Relaxed structures from a DFT study of interstitial H near the interface of HfO2 on GaN(0001)

They can include metastable forms and reference structures, such as a clean host or a free molecule. Learned potentials proposed many of the starting structures, and made any amorphous part.

A periodic cell (Ga75H5Hf36N75O73, charge +1), relaxed in r2SCAN:
264
Lattice="11.4785 0 0 -0.4415 11.47 0 0.3635 -0.1144 23.3649" pbc="T T T"
N 8.921 2.606 0.04
N 6.714 0.422 0.073
N 0.565 1.597 0.146
N 5.783 3.395 0.061
N 2.563 3.99 0.121
N 10.951 4.734 0.13
N 4.893 6.396 0.109
N 1.838 7.047 0.133
N 10.244 7.88 0.096
N 0.982 10.262 0.108
N 6.997 8.639 0.193
N 4.157 9.342 0.212
N 3.653 0.987 0.325
N 8.004 5.646 0.266
N 9.321 10.935 0.315
Ga 4.365 4.563 0.724
Ga 0.551 8.44 0.712
Ga 8.817 9.091 0.73
Ga 8.478 0.853 0.787
Ga 10.705 2.917 0.786
Ga 7.548 3.793 0.782
Ga 1.247 5.28 0.79
Ga 9.827 6.114 0.836
Ga 5.832 10.092 0.845
Ga 2.785 10.603 0.76
Ga 5.382 1.635 0.853
Ga 2.234 2.213 0.888
Ga 3.523 7.614 0.919
Ga 6.655 6.857 0.977
Ga -0.347 11.398 0.982
N 8.46 0.762 2.748
N 4.439 4.575 2.713
N 0.507 8.391 2.708
N 8.875 9.134 2.721
N 2.725 10.666 2.748
N 5.368 1.54 2.784
N 2.26 2.253 2.82
N 10.668 2.999 2.765
N 7.569 3.815 2.751
N 1.346 5.319 2.753
N 9.769 6.101 2.783
N 3.571 7.616 2.829
N 5.82 9.972 2.792
N 6.659 6.855 2.861
N -0.382 11.417 2.875
Ga 6.702 0.274 3.428
Ga 3.601 0.978 3.409
Ga 8.897 2.534 3.413
Ga 5.79 3.33 3.397
Ga 2.686 4.057 3.401
Ga 11.077 4.794 3.412
Ga 8.017 5.581 3.446
Ga 4.88 6.327 3.445
Ga 1.783 7.099 3.414
Ga 10.218 7.893 3.393
Ga 7.127 8.668 3.427
Ga 4.05 9.419 3.412
Ga 0.975 10.14 3.427
Ga 9.303 10.912 3.415
Ga 0.494 1.75 3.462
N 6.694 0.23 5.369
N 3.595 0.978 5.359
N 0.49 1.751 5.403
N 8.893 2.518 5.375
N 5.795 3.299 5.35
N 2.697 4.051 5.36
N 11.086 4.805 5.375
N 8.005 5.581 5.391
N 4.904 6.339 5.383
N 1.805 7.098 5.372
N 10.209 7.874 5.359
N 7.125 8.636 5.376
N 4.04 9.392 5.364
N 0.946 10.147 5.379
N 9.318 10.914 5.366
Ga 8.457 0.726 6.016
Ga 5.364 1.501 5.98
Ga 2.269 2.257 5.993
Ga 10.652 3.032 6.042
Ga 7.563 3.79 6.008
Ga 4.463 4.557 6.003
Ga 1.371 5.314 6.023
Ga 9.777 6.092 6.021
Ga 6.67 6.858 6.024
Ga 3.575 7.614 6.012
Ga 0.487 8.369 6.029
Ga 8.887 9.138 6.034
Ga 5.801 9.91 6.007
Ga 2.715 10.661 6.002
Ga 11.088 11.424 6.003
N 5.376 1.477 7.922
N 2.272 2.244 7.941
N 4.47 4.55 7.945
N 2.709 10.648 7.948
N 11.528 -0.039 7.957
N 8.463 0.702 7.968
N 10.661 3.031 8.016
N 7.568 3.777 7.961
N 1.377 5.306 7.992
N 9.772 6.081 7.983
N 6.663 6.853 7.985
N 3.574 7.602 7.971
N 0.477 8.36 7.987
N 8.886 9.135 7.992
N 5.797 9.892 7.953
Ga 3.611 0.968 8.544
Ga 6.688 0.195 8.587
Ga 0.519 1.728 8.602
Ga 8.881 2.482 8.588
Ga 5.784 3.262 8.556
Ga 2.719 4.019 8.584
Ga 7.998 5.575 8.591
Ga 4.891 6.324 8.62
Ga 1.814 7.097 8.622
Ga 7.118 8.643 8.645
Ga 4.041 9.383 8.602
Ga 0.933 10.159 8.575
Ga 11.091 4.831 8.661
Ga 10.186 7.858 8.662
Ga 9.346 10.907 8.651
N 6.7 0.173 10.533
N 3.64 0.95 10.472
N 5.778 3.244 10.487
N 2.749 3.98 10.529
N 7.977 5.562 10.541
N 0.925 10.166 10.515
N 0.541 1.733 10.578
N 8.877 2.455 10.559
N 4.864 6.311 10.59
N 1.796 7.091 10.598
N 10.173 7.847 10.626
N 7.109 8.652 10.6
N 4.037 9.38 10.556
N 9.37 10.905 10.621
N 11.1 4.838 10.677
Ga 7.529 3.758 11.037
Ga 5.397 1.464 11.138
Ga 2.353 2.197 11.131
Ga 10.656 3.009 11.073
Ga 6.657 6.862 11.133
Ga 0.46 8.409 11.125
Ga 2.703 10.66 11.093
Ga 8.435 0.641 11.184
Ga 4.487 4.5 11.224
Ga 1.475 5.252 11.193
Ga 3.563 7.626 11.211
Ga 11.57 -0.05 11.267
Ga 9.689 6.09 11.328
Ga 5.77 9.917 11.283
Ga 8.869 9.131 11.365
O 10.554 2.791 12.931
O 7.486 3.65 12.898
H 8.854 9.215 12.915
O 2.566 10.838 12.912
O 5.431 1.262 12.953
O 2.494 2.051 13.019
O 2.143 5.303 12.95
O 6.429 6.853 12.981
O 0.616 8.572 13.007
O 0.365 0.058 13.144
O 8.311 0.575 13.116
O 4.78 4.227 13.06
O 9.215 6.184 13.118
O 3.417 7.877 13.097
O 5.662 9.915 13.152
Hf 8.771 2.434 13.9
Hf 1.593 6.997 13.874
Hf 0.659 1.984 13.976
Hf 3.942 0.799 14.051
Hf 6.532 5.099 14.082
Hf 5.185 8.05 14.179
Hf 1.14 10.135 14.31
Hf 3.6 4.384 14.703
O 11.458 5.959 14.699
O 4.809 6.125 14.704
Hf 6.928 11.059 14.693
O 1.552 3.549 14.926
O 8.812 4.099 15.049
Hf 9.466 6.093 15.038
O 6.871 8.953 15.009
O 10.333 1.878 15.346
O 2.824 10.683 15.335
O 5.541 0.34 15.513
O 1.325 0.908 15.522
O 7.681 1.692 15.527
O 3.864 2.332 15.523
O 2.459 5.996 15.461
O 1.445 8.276 15.508
O 7.447 6.221 15.629
O 5.704 4.052 15.678
O 11.198 10.04 15.734
O 8.596 10.728 15.89
O 4.239 8.486 16.064
Hf 0.772 4.864 16.279
O 9.678 7.814 16.309
Hf 11.029 0.271 16.65
Hf 5.926 2.208 16.663
Hf 7.919 8.92 16.674
Hf 4.152 10.431 16.843
Hf 9.331 3.05 16.89
O 10.136 5.021 16.864
Hf 2.978 7.213 17.015
Hf 2.415 2.145 17.124
O 2.631 4.273 17.109
Hf -0.017 8.572 17.149
O 6.255 10.23 17.089
O 0.239 3.214 17.314
O 4.633 5.948 17.348
Hf 6.64 5.531 17.428
O 7.451 3.501 17.457
O 0.67 6.52 17.553
O 3.576 0.497 17.823
O 6.896 7.555 17.95
O 2.026 8.922 17.895
O 1 0.929 17.991
O 9.872 1.415 18.021
O 4.387 2.783 18.176
O 10.659 10.191 18.154
O 6.173 0.98 18.337
O 8.438 5.83 18.696
O 8.203 9.607 18.69
Hf 3.792 4.702 18.786
Hf 10.416 5.738 18.79
O 4.483 9.79 18.836
O 2.992 6.686 19.087
O 10.365 7.736 19.133
Hf 6.448 10.702 19.071
Hf 11.546 2.278 19.216
O 2.045 3.108 19.329
O 5.825 4.832 19.251
O 10.168 3.821 19.466
Hf 4.358 1.133 19.68
Hf 8.007 7.564 19.701
Hf 2.828 8.987 19.733
H 5.566 8.607 19.844
Hf 9.69 10.507 19.911
O 6.363 8.875 20.348
O 8.384 0.209 20.395
O 11.349 0.62 20.413
O 2.429 10.759 20.446
O 5.775 0.052 20.721
O 5.57 2.5 20.743
O 3.84 4.732 20.95
O 1.358 7.968 20.852
O 1.221 5.245 20.963
O 9.966 5.973 20.996
O 9.014 8.798 21.028
O 6.904 6.471 21.147
O 4.059 7.964 21.073
O 2.884 1.577 21.212
O 7.965 3.466 21.204
Hf 6.159 4.413 21.155
O 11.193 9.883 21.203
O 11.617 2.897 21.277
Hf 10.839 7.873 21.325
Hf 2.637 6.486 21.407
Hf 7.143 1.356 21.509
Hf 2.086 3.438 21.454
Hf 1.43 -0.015 21.634
Hf 9.995 4.003 21.606
Hf 5.764 7.954 22.185
H 8.26 5.774 22.641
H 3.985 0.976 22.673
H 9.772 10.83 22.667

A periodic cell (Ga75H5Hf36N75O73, net moment 1 μB), relaxed in r2SCAN:
264
Lattice="11.4785 0 0 -0.4415 11.47 0 0.3635 -0.1144 23.3649" pbc="T T T"
N 8.946 2.592 0.041
N 5.779 3.37 0.037
N 6.714 0.414 0.063
N 2.56 3.972 0.089
N 10.974 4.715 0.114
N 4.886 6.371 0.09
N 1.822 7.015 0.134
N 10.245 7.865 0.094
N 0.99 10.241 0.101
N 0.568 1.573 0.155
N 6.993 8.624 0.187
N 4.158 9.334 0.189
N 3.665 0.967 0.347
N 8.009 5.627 0.252
N 9.322 10.916 0.315
Ga 4.372 4.559 0.711
Ga 0.548 8.424 0.716
Ga 8.806 9.071 0.728
Ga 8.478 0.838 0.775
Ga 10.727 2.899 0.802
Ga 7.547 3.777 0.768
Ga 1.251 5.25 0.802
Ga 9.831 6.094 0.822
Ga 5.834 10.07 0.834
Ga 2.794 10.583 0.763
Ga 5.39 1.618 0.86
Ga 2.24 2.188 0.885
Ga 6.63 6.848 0.938
Ga 3.549 7.595 0.889
Ga -0.345 11.376 0.983
N 8.463 0.754 2.738
N 7.57 3.804 2.736
N 4.439 4.563 2.702
N 0.507 8.383 2.705
N 8.874 9.126 2.718
N 2.724 10.656 2.749
N 5.374 1.533 2.789
N 2.263 2.248 2.815
N 10.672 2.993 2.769
N 1.35 5.306 2.754
N 9.773 6.09 2.769
N 6.659 6.845 2.838
N 3.571 7.609 2.809
N 5.818 9.966 2.785
N -0.381 11.405 2.875
Ga 6.707 0.263 3.424
Ga 3.604 0.969 3.404
Ga 8.896 2.525 3.406
Ga 5.793 3.325 3.392
Ga 2.693 4.048 3.401
Ga 11.077 4.789 3.414
Ga 8.014 5.576 3.427
Ga 4.883 6.322 3.428
Ga 1.79 7.094 3.403
Ga 10.216 7.884 3.385
Ga 7.123 8.656 3.413
Ga 4.051 9.408 3.407
Ga 0.976 10.13 3.428
Ga 9.301 10.903 3.412
Ga 0.498 1.74 3.46
N 5.8 3.299 5.346
N 6.697 0.227 5.368
N 3.597 0.978 5.355
N 0.493 1.75 5.399
N 8.894 2.516 5.369
N 2.701 4.053 5.359
N 11.085 4.805 5.375
N 8.006 5.581 5.377
N 4.904 6.342 5.373
N 1.806 7.1 5.364
N 10.209 7.874 5.354
N 7.124 8.637 5.368
N 4.041 9.393 5.363
N 0.947 10.148 5.381
N 9.318 10.915 5.366
Ga 8.456 0.728 6.018
Ga 5.367 1.501 5.972
Ga 2.27 2.257 5.985
Ga 10.652 3.03 6.036
Ga 7.569 3.794 5.999
Ga 4.47 4.56 5.994
Ga 1.37 5.319 6.012
Ga 9.772 6.094 6.016
Ga 6.673 6.859 6.012
Ga 3.575 7.615 6.004
Ga 0.486 8.37 6.022
Ga 8.884 9.138 6.027
Ga 5.803 9.909 6.005
Ga 2.716 10.664 6
Ga 11.087 11.426 6.001
N 5.377 1.483 7.915
N 2.271 2.258 7.935
N 4.481 4.56 7.941
N 11.527 -0.027 7.958
N 8.458 0.713 7.976
N 10.661 3.034 8.013
N 7.577 3.789 7.956
N 1.371 5.322 7.984
N 9.765 6.093 7.983
N 6.667 6.863 7.978
N 3.57 7.614 7.971
N 0.474 8.372 7.986
N 8.881 9.145 7.989
N 5.795 9.899 7.959
N 2.708 10.665 7.951
Ga 3.612 0.989 8.541
Ga 5.799 3.263 8.54
Ga 6.682 0.204 8.591
Ga 0.523 1.74 8.603
Ga 8.883 2.494 8.592
Ga 2.72 4.038 8.551
Ga 11.082 4.834 8.644
Ga 7.993 5.584 8.595
Ga 4.898 6.343 8.603
Ga 1.808 7.11 8.614
Ga 7.117 8.649 8.646
Ga 4.035 9.398 8.601
Ga 0.931 10.171 8.569
Ga 9.344 10.916 8.645
Ga 10.183 7.871 8.655
N 6.69 0.186 10.544
N 3.637 0.995 10.472
N 5.806 3.241 10.473
N 2.758 4.027 10.494
N 0.925 10.186 10.511
N 0.556 1.752 10.59
N 8.881 2.471 10.575
N 7.968 5.576 10.554
N 4.872 6.343 10.581
N 1.785 7.108 10.613
N 10.169 7.871 10.625
N 7.104 8.664 10.609
N 4.02 9.405 10.564
N 9.368 10.919 10.617
N 11.088 4.845 10.665
Ga 2.364 2.257 11.126
Ga 10.662 3.019 11.085
Ga 7.538 3.774 11.066
Ga 4.521 4.515 11.131
Ga 1.451 5.265 11.136
Ga 0.45 8.44 11.129
Ga 2.695 10.706 11.087
Ga 8.433 0.656 11.171
Ga 5.39 1.478 11.166
Ga 6.658 6.88 11.164
Ga 3.557 7.644 11.193
Ga 11.566 -0.035 11.259
Ga 9.692 6.109 11.313
Ga 5.759 9.926 11.279
Ga 8.863 9.15 11.363
O 10.584 2.799 12.95
O 7.496 3.669 12.948
H 8.828 9.249 12.917
O 2.493 11.017 12.877
O 5.372 1.261 12.977
O 2.514 2.375 13.034
O 4.815 4.21 12.968
O 2.063 5.244 12.952
O 6.39 6.877 13.022
O 0.61 8.645 13.014
O 0.32 0.073 13.144
O 8.308 0.592 13.105
O 9.214 6.226 13.095
O 3.374 7.85 13.097
O 5.625 9.905 13.149
Hf 8.795 2.459 13.906
Hf 1.516 7.036 13.851
Hf 0.698 1.921 13.969
Hf 6.438 5.094 14.122
Hf 3.915 0.82 14.167
Hf 5.115 8.024 14.199
Hf 3.341 4.338 14.332
Hf 1.217 10.197 14.344
Hf 6.881 11.065 14.62
O 4.7 6.001 14.657
O 11.429 5.959 14.674
Hf 9.431 6.161 15.016
O 6.787 8.98 15.002
O 8.949 4.085 15.087
O 1.859 0.803 15.168
O 1.5 3.396 15.207
O 3.067 10.445 15.184
O 10.461 1.837 15.387
O 2.397 5.932 15.395
O 7.731 1.679 15.505
O 3.995 2.527 15.46
O 1.432 8.249 15.493
O 5.566 0.368 15.552
O 7.448 6.303 15.619
O 11.306 10.136 15.806
O 6.067 4.099 15.867
O 8.536 10.701 15.885
O 4.246 8.378 16.139
O 9.671 7.915 16.243
Hf 0.709 4.937 16.297
Hf 10.724 0.17 16.67
Hf 6.017 2.191 16.699
Hf 7.812 8.824 16.671
Hf 9.445 3.114 16.919
O 10.018 5.218 16.883
Hf 4.193 10.4 16.859
Hf 2.52 2.227 17.044
Hf 2.825 7.193 16.966
Hf 11.411 8.592 17.205
O 6.227 10.136 17.159
O 2.521 4.429 17.305
O 4.77 6.042 17.325
Hf 6.879 5.343 17.458
O 0.697 6.576 17.527
O 0.874 1.155 17.572
O 7.614 3.377 17.635
O 11.491 3.555 17.578
O 3.558 0.535 17.701
H 5.124 6.84 17.775
O 6.875 7.462 17.945
O 1.973 8.916 17.884
O 9.837 1.419 18.06
O 4.45 2.855 18.093
O 10.613 10.212 18.202
O 6.113 0.902 18.34
O 8.194 9.555 18.679
Hf 3.814 4.731 18.83
O 8.478 5.793 18.808
O 4.406 9.82 18.845
Hf 10.485 5.641 18.874
O 3.102 6.747 18.993
O 10.427 7.675 19.109
Hf 11.561 2.241 19.193
O 5.86 4.87 19.222
Hf 6.372 10.549 19.18
O 2.183 2.753 19.276
Hf 4.327 1.171 19.614
O 10.111 3.723 19.592
Hf 7.928 7.578 19.732
Hf 2.835 8.929 19.72
Hf 9.638 10.484 19.962
O 11.394 0.571 20.337
O 8.35 0.163 20.428
O 6.431 8.899 20.44
O 2.35 10.714 20.376
O 1.398 5.118 20.641
O 5.701 0.066 20.738
O 5.548 2.519 20.67
O 1.344 7.867 20.833
O 3.906 4.705 20.944
O 10.089 5.901 21.045
O 9.037 8.747 21.015
O 3.988 7.896 21.105
O 7.94 3.43 21.232
Hf 6.167 4.413 21.172
O 6.905 6.443 21.166
O 11.176 9.863 21.229
O 2.942 1.501 21.303
O 11.691 2.869 21.268
Hf 10.837 7.845 21.327
Hf 2.15 3.354 21.44
Hf 7.088 1.341 21.495
Hf 2.627 6.441 21.453
Hf 1.441 -0.056 21.636
Hf 9.996 3.918 21.652
Hf 5.768 8.016 22.076
H 8.27 5.754 22.626
H 3.993 0.948 22.694
H 9.785 10.805 22.668

A periodic cell (Ga75H5Hf36N75O73, charge +1), relaxed in HSE06:
264
Lattice="11.4785 0 0 -0.4415 11.47 0 0.3635 -0.1144 23.3649" pbc="T T T"
N 8.905 2.619 0.049
N 6.713 0.437 0.083
N 0.567 1.636 0.135
N 5.764 3.428 0.064
N 2.548 4.019 0.139
N 10.927 4.751 0.139
N 4.864 6.422 0.14
N 10.252 7.89 0.094
N 0.978 10.284 0.115
N 1.837 7.062 0.207
N 6.996 8.652 0.216
N 4.154 9.366 0.223
N 3.643 1.015 0.32
N 7.991 5.662 0.271
N 9.322 10.953 0.315
Ga 4.353 4.602 0.744
Ga 0.545 8.459 0.731
Ga 8.818 9.1 0.723
Ga 8.475 0.866 0.799
Ga 5.377 1.659 0.845
Ga 10.686 2.937 0.785
Ga 7.537 3.812 0.784
Ga 1.224 5.293 0.822
Ga 9.809 6.135 0.843
Ga 2.783 10.626 0.763
Ga 2.23 2.236 0.9
Ga 3.541 7.64 0.95
Ga 5.835 10.099 0.859
Ga 6.626 6.878 0.969
Ga -0.348 11.429 0.972
N 4.43 4.588 2.73
N 0.5 8.409 2.722
N 8.873 9.148 2.721
N 8.456 0.774 2.755
N 5.363 1.555 2.78
N 2.255 2.268 2.827
N 10.66 3.012 2.767
N 7.56 3.826 2.753
N 1.335 5.329 2.776
N 9.759 6.114 2.788
N 5.815 9.987 2.803
N 2.722 10.684 2.751
N 6.651 6.866 2.862
N 3.567 7.635 2.857
N -0.386 11.436 2.867
Ga 6.696 0.289 3.429
Ga 3.598 0.993 3.41
Ga 8.889 2.547 3.413
Ga 5.782 3.342 3.399
Ga 2.679 4.069 3.412
Ga 11.064 4.806 3.418
Ga 8.005 5.594 3.444
Ga 1.778 7.115 3.419
Ga 10.211 7.907 3.393
Ga 7.123 8.677 3.421
Ga 4.045 9.437 3.421
Ga 0.97 10.159 3.424
Ga 9.302 10.923 3.41
Ga 0.488 1.764 3.461
Ga 4.878 6.341 3.452
N 6.689 0.241 5.371
N 3.593 0.987 5.361
N 0.488 1.76 5.401
N 8.886 2.527 5.376
N 5.791 3.305 5.353
N 2.694 4.058 5.369
N 11.078 4.813 5.379
N 7.997 5.586 5.391
N 4.901 6.344 5.389
N 1.801 7.106 5.379
N 10.204 7.883 5.357
N 7.122 8.643 5.375
N 4.036 9.404 5.371
N 0.944 10.159 5.376
N 9.317 10.922 5.363
Ga 8.454 0.733 6.01
Ga 5.361 1.511 5.982
Ga 2.266 2.263 5.993
Ga 10.647 3.037 6.035
Ga 7.555 3.798 6.01
Ga 4.46 4.563 6.006
Ga 1.366 5.321 6.02
Ga 9.768 6.101 6.013
Ga 6.665 6.864 6.023
Ga 3.575 7.621 6.006
Ga 0.48 8.381 6.019
Ga 8.883 9.145 6.026
Ga 5.799 9.918 6.002
Ga 2.711 10.671 6.002
Ga 11.086 11.433 5.996
N 11.531 -0.035 7.95
N 5.374 1.484 7.926
N 2.273 2.244 7.943
N 4.47 4.549 7.948
N 5.796 9.894 7.949
N 2.709 10.65 7.949
N 8.463 0.705 7.964
N 10.659 3.03 8.004
N 7.559 3.779 7.968
N 1.373 5.307 7.988
N 9.762 6.088 7.972
N 6.658 6.851 7.985
N 3.58 7.602 7.962
N 0.471 8.369 7.975
N 8.884 9.137 7.984
Ga 3.613 0.967 8.545
Ga 6.686 0.198 8.572
Ga 0.518 1.731 8.593
Ga 8.881 2.488 8.575
Ga 5.775 3.264 8.574
Ga 2.721 4.02 8.58
Ga 11.077 4.832 8.635
Ga 7.994 5.577 8.587
Ga 4.887 6.32 8.623
Ga 1.814 7.108 8.591
Ga 7.117 8.641 8.629
Ga 4.04 9.381 8.593
Ga 0.931 10.163 8.57
Ga 9.351 10.908 8.634
Ga 10.185 7.859 8.651
N 6.705 0.167 10.517
N 3.648 0.942 10.476
N 8.88 2.46 10.546
N 5.766 3.239 10.517
N 2.746 3.978 10.525
N 7.97 5.559 10.539
N 1.8 7.108 10.547
N 4.038 9.369 10.549
N 0.928 10.167 10.512
N 0.544 1.732 10.571
N 11.069 4.835 10.634
N 4.86 6.295 10.6
N 10.176 7.843 10.62
N 7.112 8.639 10.584
N 9.383 10.903 10.603
Ga 7.528 3.754 11.031
Ga 8.447 0.644 11.135
Ga 5.404 1.446 11.149
Ga 2.357 2.194 11.117
Ga 10.661 3.01 11.059
Ga 1.435 5.269 11.108
Ga 6.651 6.855 11.125
Ga 0.468 8.403 11.108
Ga 2.706 10.651 11.09
Ga 3.558 7.613 11.2
Ga 5.775 9.903 11.243
Ga 11.579 -0.049 11.266
Ga 4.468 4.491 11.273
Ga 9.682 6.087 11.322
Ga 8.872 9.131 11.335
O 10.587 2.78 12.921
O 7.497 3.642 12.894
O 1.969 5.336 12.851
H 8.841 9.226 12.894
O 2.598 10.786 12.918
O 5.469 1.173 12.969
O 2.516 1.974 13.001
O 6.44 6.831 12.983
O 0.648 8.545 12.994
O 0.398 0.049 13.149
O 8.342 0.584 13.055
O 4.75 4.232 13.138
O 9.218 6.169 13.125
O 3.453 7.819 13.101
O 5.708 9.879 13.119
Hf 8.798 2.426 13.886
Hf 1.608 6.958 13.86
Hf 0.702 1.988 13.961
Hf 3.949 0.759 14.056
Hf 6.576 5.098 14.078
Hf 5.201 8.024 14.199
Hf 1.158 10.094 14.303
Hf 6.896 11.049 14.543
O 11.467 5.945 14.719
O 4.898 6.12 14.768
O 1.64 3.542 14.885
Hf 3.729 4.366 14.911
O 8.84 4.079 15.044
Hf 9.483 6.096 15.047
O 6.867 8.959 15.03
O 10.342 1.866 15.33
O 2.84 10.663 15.34
O 2.496 5.968 15.439
O 5.585 0.241 15.52
O 1.365 0.945 15.543
O 7.647 1.671 15.452
O 1.441 8.265 15.518
O 3.948 2.267 15.568
O 5.749 4.024 15.749
O 7.469 6.158 15.658
O 11.224 10.07 15.734
O 8.567 10.762 15.817
O 4.239 8.442 16.109
Hf 0.797 4.82 16.246
O 9.692 7.816 16.319
Hf 8.011 9.067 16.644
Hf 11.098 0.309 16.66
Hf 5.982 2.099 16.695
O 10.16 5.018 16.846
Hf 9.39 3.053 16.877
Hf 4.177 10.395 16.869
Hf 2.923 7.176 17.039
Hf 2.453 2.088 17.134
O 2.665 4.205 17.076
Hf 0.02 8.573 17.155
O 6.263 10.084 17.201
O 0.229 3.167 17.259
O 4.595 5.859 17.332
Hf 6.599 5.389 17.4
O 7.487 3.43 17.481
O 0.731 6.477 17.486
O 3.567 0.441 17.827
H 5.799 7.952 17.908
O 2.012 8.885 17.929
O 1.029 0.931 18.032
O 9.899 1.424 18.008
O 6.652 7.51 17.972
O 10.599 10.211 18.1
O 4.357 2.719 18.235
O 6.136 0.855 18.331
O 8.401 6.028 18.57
Hf 10.37 5.812 18.736
O 8.213 9.476 18.712
Hf 3.758 4.659 18.822
O 4.453 9.756 18.85
O 2.995 6.65 19.083
O 10.659 7.768 19.111
Hf 11.536 2.301 19.215
Hf 6.414 10.524 19.192
O 5.814 4.789 19.256
O 1.973 3.226 19.351
O 10.171 3.881 19.411
Hf 4.376 1.053 19.686
Hf 7.89 7.583 19.847
Hf 2.85 8.925 19.769
Hf 9.716 10.47 19.901
O 8.402 0.14 20.393
O 11.356 0.609 20.398
O 6.458 8.894 20.491
O 2.478 10.726 20.474
O 5.792 0.011 20.764
O 5.598 2.439 20.753
O 9.914 6.007 20.915
O 3.84 4.686 20.975
O 1.435 7.946 20.952
O 9.098 8.731 20.995
O 2.847 1.581 21.148
O 1.222 5.267 21.108
O 4.043 7.915 21.1
O 7.971 3.452 21.201
Hf 6.129 4.355 21.18
O 6.866 6.421 21.206
O 11.232 9.859 21.165
O 11.552 2.907 21.259
Hf 10.917 7.833 21.305
Hf 7.177 1.31 21.501
Hf 2.034 3.431 21.491
Hf 2.686 6.455 21.539
Hf 1.45 -0.036 21.61
Hf 9.97 4.039 21.588
Hf 5.748 8.031 22.137
H 3.974 1.004 22.671
H 8.223 5.789 22.651
H 9.766 10.859 22.668
